Crystal & Symmetry & Theory & Volume [Å³ per atom] \\
\hline
Ru5Ni2Ge4 & P3m1 & PBEsol & 13.7 \\